First-principles data

Cs2BiSbO4 (C2) by PBE -> E_form -1.41 eV/atom
Ga3Al2Sb5 (Cm, monoclinic), neutral Sb vacancy (site 3 of 5), 30-site supercell by PBE -> mean outward NN displacement Δr around the defect -0.133 Å, greatest distance moved by any host atom 0.692 Å
Hf2Zr2SnS10 (P-3m1), neutral Sn-on-Zr antisite, 45-atom cell by HSE06@PBE (remark: doubtful) -> computed widest band gap in the vicinity of the Fermi level 1.219 eV
Hf2TiSnS8 (Pm, monoclinic) by PBE+D3(BJ) -> E_form -1.31 eV/atom
Zn2BiNbN4 (Pm), Sn substituting for Bi, under -0.75% of biaxial strain in the (010) plane (on the ordered crystal's own axes), 1 in 4 by PBEsol -> substitution energy E_sub -0.58 eV
Ta2WS6 (Cm), sheet, 2 layers by LDA -> workfunction 6.18 eV
MgSnSi2O6 (C2/c, monoclinic) by MACE-MPA-0 (machine-learned potential) -> atomic volume 12.1 Å³/atom
Ni4Pt2GeSi5 (Pm, monoclinic) by LDA (remark: doubtful: it includes the strain energy of another functional's geometry) -> enthalpy of mixing ΔH_mix from the Pm end members Ni6GeSi5 and Pt6GeSi5 24.61 meV per atom
InGa3S4, nanosheet by MS2 (remark: doubtful) -> ionization potential 6.55 eV
SrCd2Sb2 (P-3m1, trigonal) by PET-MAD-S 1.6 (machine-learned potential) -> E_form -0.65 eV/atom
Zr2TiC3 (Immm, orthorhombic), (0 0 1)-oriented surface, t_film = 14.6 Å by PBE -> workfunction 3.21 eV
BiGaO3 (R3c, rhombohedral) by PBEsol+D3 -> computed VBM–CBM gap 2.97 eV
cadmium diarsenide (I4_122, tetragonal) by PBE0 -> computed VBM–CBM gap 1.72 eV; vs measured: band gap = 1.0 eV (tetragonal)
MgZnO2 (R-3m), (10-10) surface, 3.5 Å film by HSE06@PBE -> computed VBM–CBM gap 3.07 eV; vs measured: Mg0.5Zn0.5O (alloy): band gap = 4.5 eV (film)
Ge2Sc2Se2Te3 (Cm, monoclinic), (0 1 0)-oriented surface, t_film = 5.7 Å by PBEsol -> ionization potential 4.76 eV
SnGe2SiO8 (C2, monoclinic) by SevenNet-0 (machine-learned potential) -> atomic volume 16.4 Å³/atom
Mn2FeCoPd2Ni10 (I4/mmm, tetragonal) by PBEsol -> ρ_calc 9.404 g/cm3, average nearest-neighbour interatomic distance 2.458 Å, unit cell dimension a 5.059 Å, c lattice constant 14.14 Å, avg. distance from Fe to its 12 NNs 2.473 Å, avg. distance from Co to its 12 NNs 2.465 Å
alpha-gallium oxide (R-3c, rhombohedral), (10-11)-oriented surface, t_film = 8.3 Å by PBE (remark: doubtful: it includes the strain energy of another functional's geometry) -> surface energy γ 1.54 J m-2
Rb3KHg2O4 (Amm2) by PBE -> computed VBM–CBM gap 2.18 eV
In3GaN2As2 (Pm, monoclinic) by PET-OMat-S (machine-learned potential) -> longitudinal sound velocity v_l (polycrystalline) 4.461 km s⁻¹, S-wave velocity of the polycrystalline material 2.315 km s⁻¹, Debye characteristic temperature from elastic data 280.8 K
GaAl4As3Sb2 (R3m, rhombohedral), (11-20)-oriented surface, t_film = 4.2 Å by PET-OMat-S (machine-learned potential) -> surface energy γ 0.47 J m-2
wurtzite CdS (P63mc), (10-10) surface, 3.6 Å film by PBE0@PBE -> CBM depth below vacuum 3.07 eV; vs measured: CdS (P63mc): electron affinity = 4.5 eV
Bi2Se2S (Pnma, orthorhombic) by r2SCAN -> atomic volume 28.9 Å³/atom
Sc2InN3 (P21/m) by PET-MAD-S 1.6+D3(BJ) (machine-learned potential) -> E_form -1.54 eV/atom
SnPbSi3Ge5 (P1, triclinic) by GFN1-xTB (tight binding) -> Debye characteristic temperature from elastic data 281.8 K
FeCoNi, (010) film, about 9 Å thick (on the ordered crystal's own axes), with Ru for the outermost Fe by r2SCAN -> workfunction 4.84 eV
hafnium nitride iodide (R-3m, rhombohedral), nanosheet, 1L by LDA (VWN) -> computed E_g (direct) 2.103 eV
rhenium ditelluride (Pa-3, cubic), (1 1 0)-oriented surface, t_film = 4.6 Å by PBEsol -> workfunction 4.40 eV
Ta3NiSi4 (Pm), As substituting for Si (next to 2 Ni, 3 Si and 4 Ta), 25% As by AM05 -> D(E) averaged from about 0.4 eV below to about 0.4 eV above E_F 0.470 states/eV per atom
TeSe (C2, monoclinic), (1 0 0)-oriented surface, t_film = 5.6 Å by PET-OMAD-S (machine-learned potential) -> surface energy γ 0.38 J m-2
WAl5 (P6_322, hexagonal), (10-10)-oriented surface, t_film = 12.6 Å by LDA -> workfunction 4.32 eV
α-cristobalite germanium dioxide, (1 0 0)-oriented surface, t_film = 7.4 Å by PET-MAD-S 1.6+D3(BJ) (machine-learned potential) -> surface energy γ 0.66 J m-2